Computed values

- BaCu2Si [#59]: r²SCAN R at λ = 450 nm 40 %, R at λ = 550 nm 52 %, R at λ = 633 nm 54 %, R at λ = 650 nm 54 %
- C12H13BF2O4 [#2]: r2SCAN+rVV10 energy above the convex hull 172 meV atom⁻¹, E_coh 5.03 eV per atom, crystal density 1.56 g/cm^3
- F7LaMn [#14]: r2SCAN+U shifted to the HSE06 gap n(0) 1.60, high-frequency dielectric constant 2.55, index of refraction n for 589 nm light 1.62, Δn (long-wavelength limit) 0.017, optical birefringence at 589 nm 0.018, νd 39
- PtGa2I4Br4 [C2/m]: r2SCAN+rVV10 calculated electronic band gap 1.90 eV
- BaCoO5Sr2 [#140]: r2SCAN+U AFM ordering temperature (TN) 27 K, TMF 39 K, TCW -6.0 K, magnon band width 5.7 meV, maximum magnon propagation speed 2.0 km/s, minimum spin-wave velocity 1.1 km/s
- Al5Mg2Y [#139]: r²SCAN R at λ = 450 nm 70 %, R at λ = 550 nm 70 %, R at λ = 633 nm 68 %, R at λ = 650 nm 68 %
- BiN2U2 [#139]: r²SCAN on-site magnetic moment m_Bi -0.23 μB, on-site magnetic moment m_U 1.41 μB, on-site magnetic moment m_N -0.13 μB
- Ni3O24P6Sn2Ti [#146]: r2SCAN+U net magnetization 0.06 μB/atom
- thallium titanyl phosphate [#33]: r²SCAN electron occupation of the 6s subshell per thallium atom 1.9, DOS-weighted average of E − E_VBM over occupied Tl 6s states -2.23 eV, electron occupation of the 6p subshell per thallium atom 0.5, DOS-weighted average of E − E_VBM over occupied Tl 6p states -3.19 eV, electron occupation of the 3d subshell per titanium atom 1.9, DOS-weighted average of E − E_VBM over occupied Ti 3d states -3.46 eV
- NpH3 [Cmc21]: r²SCAN Bader partial charge averaged over Np sites 1.80 e, Bader partial charge averaged over H sites -0.60 e
- C10H14BrN3O2 [#9]: HSE06 calculated lowest direct bandgap 3.61 eV, calculated Eg (with SOC) 3.56 eV
- NiRh4SnZn2 [#123]: r²SCAN g(EF) 0.24 per eV per atom
- AmO12P4Rb2 [#82]: r²SCAN average volume per atom 15.7 Å³/atom
- As3La6SbTe2 [#12]: r2SCAN+rVV10 plasma energy ħω_p 3.31 eV, square root of the mean-square Fermi velocity 6.10 ×10⁵ m/s, ρλ 28.1 ×10⁻¹⁶ Ω m², ωp,min 3.15 eV, maximum plasma frequency 3.44 eV, ρλ along the most favorable axis 26.2 ×10⁻¹⁶ Ω m²
- Bi2CuIrO6 [#2]: r2SCAN+U electron occupation of the 6s subshell per bismuth atom 1.8, normalized first moment of the occupied Bi 6s projected density of states about EF -9.41 eV, electron occupation of the 6p subshell per bismuth atom 1.3, normalized first moment of the occupied Bi 6p projected density of states about EF -4.94 eV, electron occupation of the 3d subshell per copper atom 9.4, normalized first moment of the occupied Cu 3d projected density of states about EF -3.96 eV
- C4H4N2O2 [#61]: r2SCAN+rVV10 average volume of carbon atoms by Bader partitioning 7.1 Å^3, average volume of hydrogen atoms by Bader partitioning 3.6 Å^3, average volume of oxygen atoms by Bader partitioning 15.0 Å^3, average volume of nitrogen atoms by Bader partitioning 21.1 Å^3
- ZrNb2Sn [Cmcm]: r²SCAN elastic stiffness constant C11 165 GPa, elastic stiffness constant C12 108 GPa, elastic stiffness constant C13 149 GPa, elastic stiffness constant C22 230 GPa, elastic stiffness constant C23 96.0 GPa, elastic stiffness constant C33 157 GPa
- NaSr3CoO6 [R-3c]: r2SCAN+U principal EFG component Vzz at the Na site -2.21 ×10²¹ V/m², electric field gradient asymmetry η at the sodium nucleus 0.00, magnitude of e²qQ/h at the Na site 5.55 MHz, highest NQR transition frequency for Na 2.78 MHz, principal EFG component Vzz at the Sr site -9.03 ×10²¹ V/m², electric field gradient asymmetry η at the strontium nucleus 0.24
- In6GeBr8 [R-3]: r2SCAN+rVV10 Bader partial charge averaged over In sites 0.71 e, Bader partial charge averaged over Ge sites 0.98 e, Bader partial charge averaged over Br sites -0.66 e
- BiBr6TlV [#163]: r2SCAN+U+rVV10 ab-plane hole mass 13 m0, c-axis hole effective mass 5.4 m0
- GaRh2SnSr [#129]: r²SCAN bare conduction-electron plasma energy Ep 3.77 eV, minimum Drude plasma frequency over polarization directions 3.07 eV, energy of the lowest plasmon mode 12.56 eV, localised surface plasmon Q factor (−ε1/ε2) for 633 nm light 0.29, solar absorptance of an opaque sample 39 %, T_lum (film thickness 10 nm) 30 %
- GaNi2RuSc4 [#166]: r²SCAN Sc 3d PDOS at EF (states/eV/Sc atom) 0.36, Ni 3d PDOS at EF (states/eV/Ni atom) 0.58, Ru 4d PDOS at EF (states/eV/Ru atom) 0.33, Ga 4s PDOS at EF (states/eV/Ga atom) 0.043, Ga 4p PDOS at EF (states/eV/Ga atom) 0.40
- AlPtTa2 [#99]: r²SCAN average interband contribution to Im(ε) in the 800–2500 nm range 42
- YMg2Sn2 [Cmcm]: r²SCAN dip position in the reflection spectrum 660 nm, R at the reflectance dip 59 %
- FeGe2NiYb [#119]: r²SCAN ρλ along the worst axis 25.4 ×10⁻¹⁶ Ω m²
- BiO6PuRb2 [#225]: r²SCAN unsigned on-site spin magnetic moment (Pu, w/ SOC) 1.19 μB
- fluorite-type platinum dialuminide [#225]: r²SCAN Bader partial charge averaged over Pt sites -3.94 e, Bader partial charge averaged over Al sites 1.97 e
- ClNiO2 [#2]: r2SCAN+U+rVV10 formation enthalpy -0.54 eV per atom
- Br6CsNpRb [#163]: r2SCAN+U average volume per atom 44.0 Å³/atom
- La5Te4Tl [#87]: r2SCAN+rVV10 electron occupation of the 6s subshell per thallium atom 1.3, normalized first moment of the occupied Tl 6s projected density of states about EF -6.55 eV, electron occupation of the 6p subshell per thallium atom 2.3, normalized first moment of the occupied Tl 6p projected density of states about EF -0.92 eV, electron occupation of the 5d subshell per lanthanum atom 2.1, electron occupation of the 4f subshell per lanthanum atom 0.2
- As2HfSr [#166]: r²SCAN average volume per atom 24.6 Å³/atom
- Ir3La2Si5 [#72]: r²SCAN formation enthalpy -1.02 eV per atom